DFT results

Task: estimate the HSE06 result for a Mg-on-Si substitution next to a Mg-on-Si substitution in quartz (O₂Si) [P3₂21, #154] (energetically preferred configuration in each charge state) (remark: the supercell may bias an open shell's anisotropy; depends on the cell's size; not checked against measurements).
Answer: Fermi level above E_V at which the stable charge state changes between -1 and -2, for a hydrostatic volume change of -1.5% 4.199 eV, Fermi level above E_V at which the stable charge state changes between -1 and -2, for a hydrostatic volume change of +1.5% 4.246 eV, CTL (-1/-2) referenced to the valence band edge, +2% in-plane biaxial strain on (001) 4.415 eV and (-1/-2) charge transition level above the VBM at +1% strain under uniaxial stress along [100], most favorable defect orientation 4.231 eV